Relaxed structures from a DFT study of these cases:
- a C dangling bond (backed by three Si) with Al in place of the C near the interface of SiO2 on the polar faces of 4H-SiC
- a C dangling bond (backed by three Si) near the interface of SiO2 on the polar faces of 4H-SiC

They can include metastable forms and reference structures, such as a clean host or a free molecule. Learned potentials proposed many of the starting structures, and made any amorphous part.

A periodic cell (AlC90H7O63Si120, charge +1, net moment 1 μB), relaxed in HSE06:
281
Lattice="11.0972 0 0 -0.4268 11.089 0 -0.8096 0.6209 25.9901" pbc="T T T"
C 4.095 4.676 0.51
C 4.926 1.649 0.641
C 3.137 7.65 0.644
C 7.921 1.037 0.746
C 1 5.153 0.701
C 6.15 6.875 0.705
C 8.254 9.025 0.71
C 10.803 0.087 0.769
C 9.998 3.015 0.781
C 7.036 3.894 0.786
C 9.184 6.055 0.816
C 0.18 8.251 0.806
C 5.266 9.828 0.788
C 2.255 10.683 0.774
Si 2.754 5.852 1.178
Si 3.661 2.945 1.25
Si 5.759 5.146 1.318
Si 4.858 8.094 1.347
Si 7.004 10.319 1.287
Si 1.34 0.783 1.449
Si 6.582 2.185 1.372
Si 0.677 3.31 1.375
Si 8.747 4.303 1.402
Si -0.21 6.519 1.435
Si 7.848 7.321 1.361
Si 1.862 8.869 1.36
Si 9.965 9.47 1.389
Si 4.003 11.072 1.375
Si 9.595 1.338 1.509
C 2.745 5.832 3.117
C 6.587 2.148 3.246
C 3.622 2.896 3.174
C 5.73 5.109 3.203
C 7.872 7.31 3.235
C 4.869 8.069 3.222
C 1.896 8.81 3.236
C 7.022 10.305 3.197
C 4.023 11.04 3.246
C 1.451 0.657 3.308
C 9.594 1.375 3.339
C 0.628 3.573 3.252
C 8.739 4.344 3.264
C -0.215 6.546 3.279
C 9.994 9.507 3.263
Si 2.335 4.113 3.826
Si 4.445 6.337 3.829
Si 1.497 7.066 3.849
Si 6.586 8.564 3.844
Si 6.162 0.424 3.872
Si 3.174 1.175 3.872
Si 8.294 2.622 3.9
Si 5.311 3.385 3.858
Si 10.456 4.817 3.883
Si 7.442 5.586 3.864
Si 9.582 7.787 3.888
Si 3.599 9.308 3.873
Si 0.608 10.016 3.899
Si 8.717 10.737 3.908
Si 0.199 1.883 3.955
C 2.341 4.118 5.732
C 7.443 5.587 5.747
C 4.451 6.336 5.727
C 1.494 7.066 5.74
C 6.588 8.557 5.737
C 6.166 0.41 5.757
C 3.18 1.169 5.766
C 0.192 1.889 5.815
C 8.294 2.623 5.774
C 5.312 3.376 5.75
C 10.446 4.836 5.761
C 9.586 7.794 5.766
C 3.604 9.3 5.761
C 0.616 10.018 5.785
C 8.72 10.744 5.783
Si 1.478 0.66 6.414
Si 9.573 1.385 6.398
Si 6.583 2.13 6.385
Si 3.611 2.888 6.394
Si 0.639 3.621 6.389
Si 8.73 4.352 6.375
Si 5.729 5.106 6.366
Si 2.761 5.836 6.385
Si -0.214 6.566 6.369
Si 7.864 7.319 6.365
Si 4.882 8.061 6.375
Si 1.906 8.79 6.395
Si 10.007 9.52 6.406
Si 7.011 10.269 6.402
Si 4.034 11.021 6.398
C 8.733 4.351 8.248
C 5.727 5.108 8.244
C -0.21 6.575 8.242
C 7.863 7.327 8.236
C 1.48 0.664 8.298
C 9.574 1.383 8.263
C 6.581 2.12 8.262
C 3.614 2.881 8.287
C 0.646 3.623 8.261
C 2.76 5.836 8.279
C 4.886 8.059 8.265
C 1.908 8.79 8.281
C 10.01 9.528 8.285
C 7.013 10.274 8.289
C 4.034 11.016 8.289
Si 6.993 3.853 8.837
Si 9.165 6.11 8.825
Si 7.873 0.912 8.922
Si 4.883 1.647 8.944
Si 1.911 2.396 8.93
Si 10.042 3.099 8.853
Si 4.035 4.604 8.92
Si 1.054 5.341 8.914
Si 6.165 6.827 8.891
Si 3.19 7.56 8.92
Si 0.199 8.294 8.903
Si 8.296 9.04 8.907
Si 5.308 9.779 8.926
Si 2.332 10.517 8.921
Si -0.664 11.259 8.913
C 10.056 3.089 10.71
C 6.986 3.844 10.685
C 9.165 6.117 10.671
C 7.879 0.918 10.828
C 1.91 2.405 10.832
C 4.041 4.605 10.824
C 1.055 5.338 10.82
C 6.168 6.826 10.785
C 3.196 7.562 10.822
C 0.196 8.29 10.79
C 8.297 9.041 10.798
C 5.311 9.779 10.827
C 2.33 10.519 10.807
C -0.666 11.269 10.801
C 4.882 1.646 10.869
Si 8.735 4.35 11.092
Si 1.474 0.671 11.411
Si 5.774 5.088 11.39
Si -0.255 6.556 11.398
Si 7.885 7.294 11.389
Si 1.899 8.794 11.42
Si 10.016 9.537 11.396
Si 7.022 10.275 11.442
Si 9.589 1.421 11.455
Si 6.608 2.161 11.452
Si 3.604 2.897 11.502
Si 0.606 3.617 11.459
Si 2.768 5.838 11.456
Si 4.904 8.055 11.466
Si 4.025 10.994 11.483
C 8.743 4.334 12.815
C 1.48 0.673 13.268
C 5.822 5.077 13.27
C -0.281 6.526 13.297
C 7.905 7.264 13.283
C 1.882 8.79 13.294
C 10.021 9.553 13.265
C 7.024 10.276 13.33
C 9.586 1.449 13.429
C 6.625 2.175 13.381
C 0.568 3.622 13.413
C 2.789 5.854 13.36
C 4.924 8.05 13.408
C 4.025 10.976 13.407
C 3.587 2.918 13.462
Si 10.197 4.788 13.844
Si 7.643 5.432 13.79
Si 9.601 7.809 13.844
Si 8.36 2.877 13.872
Si 4.56 6.293 13.923
Si 1.425 7.066 13.895
Si 0.622 10.04 13.884
Si 8.734 10.772 13.926
Si 6.176 0.428 13.966
Si 3.166 1.144 13.961
Si 0.227 1.869 13.994
Si 5.353 3.411 13.96
Si 2.252 4.191 14.04
Si 6.669 8.522 13.961
Si 3.56 9.21 14.032
C 8.723 4.402 15.131
H 1.266 7.134 15.343
O 9.546 7.939 15.475
O 0.679 10.208 15.53
O 6.082 0.454 15.587
O 2.959 1.028 15.592
O 5.515 3.623 15.594
O 4.797 6.155 15.555
O 7 8.56 15.593
O 8.743 10.514 15.558
O 0.427 1.65 15.657
O 2.008 4.477 15.663
O 3.33 8.936 15.651
Si 8.498 9.003 16.118
Si 1.536 0.54 16.212
H 8.706 4.445 16.216
Si 5.195 4.908 16.519
Si 6.239 0.762 17.146
H 10.412 1.737 17.097
Si 2.416 5.137 17.087
O 2.449 6.749 17.1
Si 3.083 8.246 17.108
O 7.472 1.789 17.338
O 3.892 4.574 17.42
O 6.286 5.263 17.656
O 8.767 8.955 17.688
O 4.911 1.484 17.752
O 4.54 8.194 17.793
O 1.235 11.497 17.817
O 6.076 10.421 17.874
O 10.044 1.563 17.974
O 2.087 9.093 18.067
O 1.521 4.589 18.333
Si 8.629 2.172 18.391
O 8.763 3.793 18.541
Si 5.585 9.075 18.633
O 8.98 6.501 18.734
Si 8.399 8.006 18.931
Si 1.493 10.324 18.928
O 6.79 8.075 19.035
Si 4.583 2.222 19.154
O 3.017 2.61 19.309
Si 5.898 5.044 19.25
O 5.495 3.497 19.449
Si 8.717 5.096 19.496
Si 1.918 3.72 19.64
H 4.857 5.952 19.725
O 0.085 10.033 19.662
O 8.188 1.497 19.797
O 4.876 9.55 19.992
O 7.243 5.236 20.14
O 2.525 10.665 20.153
O 4.983 1.16 20.292
O 0.578 3.04 20.254
O 9.047 8.623 20.265
O 9.816 4.884 20.681
Si 4.072 10.762 20.663
Si -1.002 9.716 20.804
O 2.461 4.69 20.874
Si 8.677 1.177 21.289
Si -0.519 3.607 21.291
O 9.265 11.006 21.316
O 9.56 2.477 21.757
O 1.064 6.735 21.763
Si 1.701 5.314 22.133
O -0.245 9.041 22.077
O 7.36 0.949 22.218
O 4.528 10.674 22.219
O 0.444 4.245 22.559
Si 0.186 7.674 22.767
Si 5.625 11.531 23.06
O 9.967 6.793 23.192
O 2.45 5.428 23.579
O 5.217 1.579 23.819
O 8.822 4.448 24.109
O 1.138 7.916 24.053
O 4.144 3.718 24.226
O 2.631 1.607 24.338
O 9.674 2.014 24.311
O 5.053 6.035 24.274
O 3.903 8.21 24.291
O 6.658 8.257 24.288
O 8.706 10.353 24.349
O 6.161 10.668 24.305
O -0.026 11.313 24.327
Si 9.515 5.896 24.443
O 2.325 10.145 24.381
Al 0.808 3.898 24.6
Si 3.715 5.182 24.644
Si 4.088 2.214 24.75
Si 5.295 7.546 24.832
Si 2.414 8.595 24.798
Si 7.299 9.677 24.85
Si 1.463 11.381 24.925
Si 9.598 11.619 24.906
Si 8.727 3.098 25.075
O -0.097 5.629 25.216
O 7.38 2.138 25.355
O 8.545 6.77 25.367
H 6.251 4.501 25.682
H -0.649 8.853 25.702
H 4.439 10.458 25.686

A periodic cell (AlC90H7O63Si120, charge +1, net moment 1 μB), relaxed in HSE06:
281
Lattice="11.0972 0 0 -0.4268 11.089 0 -0.8096 0.6209 25.9901" pbc="T T T"
C 4.155 4.734 0.508
C 3.184 7.642 0.619
C 7.987 1.039 0.718
C 5.011 1.62 0.677
C 0.996 5.31 0.703
C 6.189 6.894 0.692
C 8.266 9.024 0.699
C 10.784 0.042 0.798
C 9.975 3.053 0.807
C 7.043 3.903 0.78
C 9.196 6.068 0.812
C 0.188 8.281 0.817
C 5.312 9.826 0.797
C 2.326 10.516 0.815
Si 3.788 2.998 1.22
Si 2.787 5.871 1.173
Si 5.786 5.18 1.304
Si 4.894 8.095 1.34
Si 7.042 10.326 1.284
Si 1.375 0.551 1.407
Si 6.65 2.178 1.361
Si 0.532 3.624 1.37
Si 8.727 4.336 1.415
Si -0.218 6.583 1.447
Si 7.867 7.33 1.355
Si 1.902 8.786 1.38
Si 9.954 9.454 1.405
Si 4.05 11.042 1.397
Si 9.629 1.348 1.515
C 3.633 2.906 3.143
C 2.765 5.847 3.117
C 6.613 2.151 3.237
C 0.645 3.585 3.231
C 5.747 5.12 3.196
C 7.887 7.318 3.235
C 4.888 8.073 3.218
C 7.044 10.313 3.195
C 1.467 0.661 3.269
C 9.606 1.382 3.339
C 8.745 4.355 3.274
C -0.209 6.561 3.292
C 1.912 8.794 3.251
C 10.002 9.505 3.275
C 4.043 11.037 3.255
Si 3.191 1.183 3.847
Si 5.329 3.392 3.841
Si 2.36 4.128 3.808
Si 4.462 6.343 3.829
Si 6.602 8.57 3.843
Si 6.183 0.429 3.872
Si 0.214 1.884 3.925
Si 8.309 2.631 3.905
Si 10.454 4.838 3.891
Si 7.45 5.599 3.87
Si 1.508 7.063 3.865
Si 9.588 7.792 3.905
Si 3.616 9.303 3.878
Si 0.622 10.01 3.896
Si 8.732 10.741 3.913
C 3.189 1.173 5.746
C 5.322 3.378 5.736
C 2.351 4.121 5.717
C 7.451 5.593 5.75
C 4.461 6.34 5.726
C 1.502 7.066 5.75
C 6.598 8.562 5.736
C 6.178 0.414 5.754
C 0.207 1.894 5.79
C 8.305 2.627 5.774
C 10.456 4.839 5.762
C 9.593 7.798 5.777
C 3.615 9.301 5.762
C 0.628 10.023 5.779
C 8.731 10.749 5.784
Si 1.489 0.665 6.405
Si 9.586 1.39 6.392
Si 6.592 2.134 6.382
Si 3.62 2.89 6.383
Si 0.652 3.623 6.382
Si 8.736 4.356 6.377
Si 5.737 5.109 6.364
Si 2.771 5.838 6.385
Si -0.206 6.571 6.377
Si 7.871 7.324 6.371
Si 4.893 8.064 6.377
Si 1.916 8.792 6.397
Si 10.016 9.525 6.408
Si 7.021 10.274 6.403
Si 4.043 11.025 6.391
C 8.739 4.354 8.247
C 5.731 5.109 8.24
C -0.206 6.576 8.245
C 7.866 7.33 8.239
C 1.485 0.667 8.287
C 9.583 1.387 8.256
C 6.586 2.124 8.257
C 3.619 2.883 8.277
C 0.653 3.624 8.253
C 2.765 5.836 8.276
C 4.892 8.061 8.264
C 1.913 8.793 8.279
C 10.016 9.531 8.283
C 7.018 10.277 8.287
C 4.039 11.019 8.282
Si 6.997 3.855 8.836
Si 9.168 6.112 8.827
Si 7.879 0.915 8.919
Si 4.887 1.649 8.941
Si 1.917 2.398 8.925
Si 10.047 3.102 8.85
Si 4.039 4.604 8.919
Si 1.059 5.341 8.913
Si 6.168 6.828 8.892
Si 3.194 7.561 8.919
Si 0.203 8.296 8.904
Si 8.3 9.043 8.908
Si 5.312 9.781 8.925
Si 2.337 10.52 8.917
Si -0.658 11.263 8.91
C 10.056 3.09 10.706
C 6.986 3.845 10.682
C 9.165 6.117 10.67
C 7.88 0.92 10.823
C 1.911 2.406 10.825
C 4.041 4.605 10.82
C 1.055 5.338 10.816
C 6.168 6.827 10.784
C 3.196 7.563 10.819
C 0.196 8.29 10.788
C 8.297 9.042 10.796
C 5.31 9.78 10.824
C 2.33 10.521 10.8
C -0.665 11.271 10.796
C 4.882 1.647 10.864
Si 8.735 4.351 11.091
Si 1.474 0.672 11.408
Si 5.774 5.089 11.39
Si -0.255 6.556 11.397
Si 7.884 7.295 11.389
Si 1.899 8.795 11.417
Si 10.015 9.539 11.395
Si 7.021 10.277 11.442
Si 9.589 1.422 11.454
Si 6.607 2.161 11.451
Si 3.603 2.897 11.501
Si 0.606 3.617 11.457
Si 2.767 5.838 11.454
Si 4.902 8.056 11.466
Si 4.023 10.995 11.482
C 8.739 4.333 12.813
C 1.475 0.674 13.262
C 5.818 5.076 13.268
C -0.285 6.526 13.293
C 7.901 7.263 13.28
C 1.877 8.791 13.287
C 10.016 9.553 13.26
C 7.018 10.276 13.329
C 9.581 1.447 13.425
C 6.62 2.174 13.378
C 0.563 3.62 13.406
C 2.784 5.853 13.356
C 4.918 8.049 13.406
C 4.018 10.975 13.403
C 3.581 2.917 13.458
Si 10.193 4.786 13.842
Si 7.638 5.431 13.79
Si 9.596 7.808 13.842
Si 8.355 2.876 13.871
Si 4.554 6.291 13.922
Si 1.42 7.066 13.891
Si 0.617 10.041 13.879
Si 8.729 10.77 13.927
Si 6.168 0.428 13.966
Si 3.159 1.143 13.96
Si 0.222 1.868 13.991
Si 5.347 3.409 13.959
Si 2.243 4.191 14.041
Si 6.664 8.521 13.959
Si 3.551 9.209 14.033
C 8.72 4.401 15.129
H 1.259 7.138 15.337
O 9.541 7.938 15.472
O 0.669 10.209 15.523
O 6.057 0.458 15.583
O 2.946 1.028 15.589
O 5.502 3.619 15.59
O 4.783 6.149 15.551
O 6.993 8.556 15.588
O 3.306 8.929 15.647
O 8.736 10.507 15.557
O 0.415 1.649 15.652
O 1.981 4.475 15.658
Si 8.489 8.996 16.121
Si 1.522 0.54 16.209
H 8.703 4.441 16.214
Si 5.169 4.901 16.519
Si 6.201 0.75 17.149
H 10.371 1.727 17.122
Si 2.383 5.123 17.095
O 2.419 6.737 17.092
Si 3.047 8.235 17.105
O 7.427 1.778 17.351
O 3.862 4.558 17.406
O 6.252 5.255 17.659
O 8.749 8.936 17.689
O 4.867 1.452 17.761
O 4.507 8.177 17.781
O 1.212 11.491 17.811
O 6.051 10.4 17.853
O 9.99 1.532 17.988
O 2.046 9.083 18.058
O 1.491 4.578 18.335
Si 8.584 2.166 18.405
O 8.712 3.786 18.521
Si 5.558 9.057 18.613
O 8.941 6.479 18.739
Si 8.371 7.986 18.931
Si 1.447 10.313 18.923
O 6.76 8.06 19.021
Si 4.526 2.209 19.155
O 2.964 2.597 19.303
Si 5.851 5.027 19.25
O 5.451 3.477 19.438
Si 8.671 5.072 19.502
O 0.028 10.049 19.647
Si 1.861 3.707 19.661
H 4.804 5.93 19.719
O 8.137 1.51 19.82
O 4.841 9.541 19.963
O 7.192 5.22 20.139
O 0.506 3.012 20.224
O 2.481 10.636 20.153
O 4.923 1.15 20.304
O 9.012 8.609 20.264
Si 4.032 10.738 20.645
O 9.745 4.84 20.688
Si 10.049 9.714 20.8
O 2.412 4.657 20.892
Si 8.625 1.183 21.311
Si -0.541 3.595 21.323
O 9.186 10.983 21.325
O 9.529 2.45 21.808
O 1.061 6.715 21.786
O -0.255 9.048 22.053
O 7.285 0.981 22.247
Si 1.643 5.256 22.185
O 4.507 10.62 22.196
O 0.402 4.224 22.52
Si 0.205 7.687 22.753
Si 5.55 11.51 23.059
O 9.989 6.84 23.231
O 2.52 5.486 23.539
O 4.982 1.459 23.82
O 1.173 8.032 24.018
O 8.865 4.468 24.116
O 4.123 3.721 24.269
O 5.092 6.038 24.274
O 3.954 8.243 24.277
O 6.686 8.286 24.265
O 8.659 10.446 24.323
O 6.115 10.69 24.322
O 2.438 10.235 24.358
O -0.025 11.197 24.39
O 9.912 2.098 24.452
Si 9.598 5.903 24.473
Si 3.711 5.227 24.611
O 2.364 1.802 24.654
Si 4.051 2.247 24.829
Si 5.336 7.552 24.814
Si 2.468 8.64 24.765
Si 7.285 9.712 24.837
Si 9.608 11.621 24.942
Si 1.447 11.302 25
Si 8.809 3.145 25.072
O 7.48 2.127 25.314
O -0.074 5.703 25.287
O 8.545 6.751 25.368
H 6.28 4.523 25.676
H -0.638 8.855 25.713
H 4.474 10.469 25.696
Al 1.216 2.893 25.848

A periodic cell (AlC90H7O63Si120), relaxed in HSE06:
281
Lattice="11.0972 0 0 -0.4268 11.089 0 -0.8096 0.6209 25.9901" pbc="T T T"
C 4.136 4.704 0.524
C 3.186 7.62 0.623
C 7.998 1.039 0.729
C 5.046 1.597 0.686
C 0.966 5.38 0.711
C 6.181 6.885 0.702
C 8.268 9.026 0.709
C 10.805 0.059 0.81
C 9.933 3.081 0.804
C 7.025 3.905 0.795
C 9.177 6.077 0.819
C 0.181 8.303 0.826
C 5.322 9.812 0.805
C 2.349 10.464 0.827
Si 3.787 2.93 1.24
Si 2.772 5.855 1.171
Si 0.546 3.639 1.261
Si 5.764 5.167 1.31
Si 4.889 8.086 1.343
Si 7.047 10.329 1.287
Si 1.444 0.553 1.393
Si 6.658 2.172 1.369
Si 8.711 4.339 1.417
Si -0.233 6.608 1.444
Si 7.858 7.333 1.361
Si 1.908 8.768 1.381
Si 9.96 9.477 1.407
Si 4.057 11.026 1.396
Si 9.647 1.366 1.507
C 2.765 5.841 3.122
C 6.618 2.149 3.249
C 3.648 2.896 3.169
C 0.646 3.59 3.193
C 5.745 5.118 3.207
C 7.884 7.32 3.243
C 4.888 8.069 3.225
C 7.047 10.313 3.202
C 1.48 0.651 3.276
C 9.612 1.386 3.337
C 8.741 4.359 3.28
C -0.215 6.566 3.294
C 1.915 8.784 3.258
C 10.005 9.508 3.281
C 4.049 11.031 3.262
Si 3.195 1.177 3.85
Si 5.331 3.389 3.848
Si 2.354 4.116 3.79
Si 4.458 6.338 3.829
Si 6.601 8.571 3.843
Si 6.186 0.428 3.872
Si 0.229 1.893 3.898
Si 8.315 2.632 3.901
Si 10.466 4.829 3.869
Si 7.449 5.598 3.869
Si 1.506 7.056 3.861
Si 9.589 7.794 3.903
Si 3.616 9.299 3.877
Si 0.628 10.012 3.891
Si 8.738 10.748 3.908
C 5.328 3.378 5.747
C 2.352 4.117 5.714
C 4.462 6.338 5.731
C 6.599 8.562 5.74
C 6.181 0.413 5.76
C 3.195 1.168 5.755
C 0.213 1.894 5.78
C 8.309 2.627 5.777
C 10.459 4.837 5.755
C 7.452 5.594 5.755
C 1.503 7.062 5.752
C 9.593 7.798 5.78
C 3.617 9.298 5.767
C 0.63 10.019 5.783
C 8.734 10.75 5.785
Si 1.492 0.664 6.396
Si 9.593 1.392 6.383
Si 6.597 2.134 6.38
Si 3.622 2.888 6.377
Si 0.654 3.621 6.371
Si 8.742 4.356 6.369
Si 5.739 5.107 6.363
Si 2.771 5.832 6.378
Si -0.206 6.566 6.369
Si 7.872 7.324 6.369
Si 4.893 8.062 6.374
Si 1.916 8.789 6.392
Si 10.019 9.524 6.403
Si 7.025 10.274 6.4
Si 4.045 11.023 6.39
C 8.741 4.354 8.247
C 5.734 5.109 8.244
C -0.204 6.574 8.244
C 7.868 7.33 8.241
C 1.487 0.666 8.287
C 9.587 1.387 8.255
C 6.589 2.122 8.261
C 3.621 2.882 8.279
C 0.654 3.623 8.251
C 2.767 5.834 8.276
C 4.894 8.06 8.267
C 1.915 8.79 8.28
C 10.018 9.53 8.285
C 7.021 10.276 8.289
C 4.042 11.017 8.286
Si 10.05 3.101 8.844
Si 7 3.854 8.833
Si 9.17 6.111 8.823
Si 7.883 0.914 8.914
Si 4.889 1.648 8.937
Si 1.918 2.397 8.919
Si 4.041 4.603 8.915
Si 1.061 5.339 8.907
Si 6.17 6.827 8.89
Si 3.196 7.559 8.914
Si 0.204 8.294 8.899
Si 8.303 9.042 8.905
Si 5.315 9.78 8.922
Si 2.338 10.518 8.912
Si -0.656 11.262 8.905
C 10.058 3.089 10.705
C 6.988 3.844 10.682
C 9.167 6.116 10.67
C 7.883 0.919 10.823
C 1.913 2.405 10.825
C 4.043 4.604 10.821
C 1.057 5.336 10.815
C 6.17 6.826 10.785
C 3.197 7.561 10.819
C 0.198 8.289 10.787
C 8.299 9.041 10.797
C 5.313 9.779 10.825
C 2.331 10.52 10.8
C -0.663 11.27 10.796
C 4.884 1.646 10.865
Si 8.738 4.349 11.088
Si 1.476 0.671 11.404
Si 9.592 1.421 11.45
Si 6.61 2.16 11.447
Si 5.776 5.088 11.386
Si -0.253 6.555 11.392
Si 7.886 7.294 11.385
Si 1.9 8.794 11.413
Si 10.017 9.538 11.391
Si 7.023 10.276 11.439
Si 3.604 2.897 11.497
Si 0.608 3.616 11.453
Si 2.768 5.837 11.45
Si 4.904 8.055 11.463
Si 4.025 10.994 11.478
C 8.741 4.332 12.811
C 1.476 0.673 13.261
C 5.819 5.076 13.267
C -0.283 6.525 13.292
C 7.903 7.263 13.28
C 1.878 8.79 13.286
C 10.018 9.552 13.259
C 7.02 10.276 13.328
C 9.583 1.447 13.425
C 6.622 2.173 13.378
C 0.564 3.619 13.405
C 2.785 5.852 13.355
C 4.919 8.049 13.406
C 4.02 10.974 13.402
C 3.583 2.917 13.458
Si 10.195 4.786 13.839
Si 7.641 5.43 13.787
Si 9.598 7.808 13.84
Si 8.357 2.876 13.868
Si 4.555 6.291 13.919
Si 1.422 7.065 13.887
Si 0.619 10.04 13.877
Si 8.73 10.769 13.925
Si 6.169 0.427 13.964
Si 3.161 1.143 13.957
Si 0.223 1.867 13.989
Si 5.349 3.409 13.956
Si 2.245 4.19 14.039
Si 6.665 8.52 13.956
Si 3.552 9.208 14.03
C 8.722 4.4 15.127
H 1.262 7.137 15.335
O 4.784 6.15 15.549
O 9.542 7.937 15.47
O 0.669 10.208 15.521
O 6.056 0.458 15.582
O 2.947 1.026 15.587
O 5.504 3.619 15.589
O 6.993 8.554 15.586
O 3.307 8.931 15.646
O 8.737 10.505 15.556
O 0.417 1.648 15.651
O 1.982 4.476 15.657
Si 8.489 8.995 16.118
Si 1.523 0.539 16.209
H 8.705 4.44 16.212
Si 5.17 4.901 16.516
Si 6.199 0.752 17.148
H 10.366 1.731 17.117
Si 2.383 5.124 17.094
O 2.421 6.739 17.089
Si 3.048 8.237 17.103
O 7.427 1.778 17.348
O 3.863 4.56 17.403
O 6.252 5.258 17.657
O 8.748 8.934 17.686
O 4.864 1.455 17.757
O 4.509 8.177 17.777
O 1.214 11.489 17.81
O 6.048 10.402 17.851
O 9.988 1.535 17.982
O 2.048 9.084 18.058
O 1.492 4.583 18.335
Si 8.581 2.163 18.407
O 8.705 3.784 18.52
Si 5.556 9.059 18.614
O 8.935 6.478 18.732
Si 8.371 7.986 18.931
Si 1.447 10.313 18.927
O 6.759 8.064 19.02
Si 4.523 2.209 19.154
Si 5.851 5.026 19.249
O 2.964 2.605 19.299
O 5.454 3.475 19.43
Si 8.671 5.072 19.502
O 0.027 10.048 19.642
Si 1.86 3.715 19.666
H 4.802 5.928 19.715
O 8.133 1.5 19.815
O 4.834 9.542 19.959
O 7.191 5.222 20.136
O 0.504 3.016 20.215
O 2.481 10.637 20.154
O 4.92 1.149 20.298
O 9.015 8.608 20.259
O 9.748 4.843 20.679
Si 4.033 10.739 20.654
Si 10.052 9.712 20.804
O 2.409 4.664 20.893
Si 8.621 1.18 21.313
Si -0.54 3.596 21.323
O 9.184 10.982 21.316
O 9.524 2.452 21.787
O 1.048 6.708 21.797
O -0.25 9.045 22.047
O 7.281 0.98 22.239
Si 1.642 5.254 22.2
O 4.517 10.62 22.196
O 0.401 4.219 22.514
Si 0.194 7.684 22.767
Si 5.551 11.516 23.073
O 9.959 6.856 23.222
O 2.523 5.476 23.543
O 4.98 1.463 23.813
O 1.171 8.035 24.016
O 8.868 4.478 24.11
O 4.135 3.715 24.279
O 5.075 6.04 24.285
O 3.95 8.251 24.28
O 6.67 8.294 24.272
O 8.668 10.437 24.337
O 6.127 10.697 24.326
O 9.847 2.083 24.432
O 2.426 10.235 24.359
O -0.021 11.217 24.399
Si 9.573 5.925 24.48
Si 3.703 5.211 24.636
O 2.386 1.797 24.66
Si 4.047 2.239 24.845
Si 5.325 7.552 24.827
Si 2.463 8.645 24.775
Si 7.29 9.712 24.85
Si 1.452 11.316 25.021
Si 9.61 11.631 24.957
Si 8.785 3.155 25.078
O 7.444 2.142 25.319
O -0.096 5.81 25.283
O 8.495 6.747 25.37
H 6.266 4.519 25.692
H -0.644 8.872 25.722
H 4.477 10.459 25.705
Al 1.18 2.929 25.935
